Computed values

A Fe interstitial (Fe_i) in bixbyite diindium trioxide (#206) (charge state +2, 4 unpaired electrons) was studied in PBEsol (remark: rough, as an atom is too loosely held to be harmonic), where its stretching force constant between Fe and O (the 3 nearest O) equals 8.4 eV/Å² and its stretching force constant between Fe and In (the nearest In) equals 7.6 eV/Å².